Calculated properties

DFT-r2SCAN run on intermetallic RuRh4 in I4/m finished: B0 = 294 GPa
r2SCAN+U run on strontium iron zirconium oxide Sr3Fe2ZrO9 in P-3m1 finished: B0 = 160 GPa
DFT-r2SCAN run on intermetallic AgZnIn4 in P4/mmm finished: B0 = 53 GPa
r2SCAN+U run on FeSr2AsO6 in Fm-3m finished: B0 = 177 GPa
DFT-r2SCAN run on strontium zinc oxide Sr2ZnO3 in Immm finished: B0 = 103 GPa
DFT-r2SCAN run on Ca3InO in Pm-3m finished: B0 = 54 GPa
r2SCAN+U run on AgFeO2 in C2/c finished: B0 = 146 GPa
DFT-r2SCAN run on palladium sulfide Pd6S in P-31c finished: B0 = 154 GPa
DFT-r2SCAN run on strontium magnesium rhodium oxide Sr2MgRhO6 in I4/m finished: B0 = 139 GPa
DFT-r2SCAN run on intermetallic Sr2Ag4Zn3Sn in P-4m2 finished: B0 = 59 GPa
DFT-r2SCAN run on lanthanum gold oxide La4Au2O9 in Pbcn finished: B0 = 114 GPa
DFT-r2SCAN run on intermetallic V6ZnGa in Amm2 finished: B0 = 152 GPa